| Formula | Space group | Functional | Result |
|---|---|---|---|
| monoclinic CoNiPtSi3 | Pm | r2SCAN | average distance from Ni to its 6 nearest neighbors 2.400 Å; average distance from Pt to its 6 nearest neighbors 2.482 Å |
| orthorhombic Nb4Co3Ni5 | Amm2 | PBEsol | average distance from Ni to its 6 nearest neighbors 2.360 Å |
| Co3NiAg2Al15 | Cm | PBEsol | average distance from Ni to its 6 nearest neighbors 2.619 Å; average distance from Ag to its 6 nearest neighbors 2.669 Å |
| Nb4NiPdS8 | P-1 | r2SCAN | average distance from Ni to its 6 nearest neighbors 2.449 Å |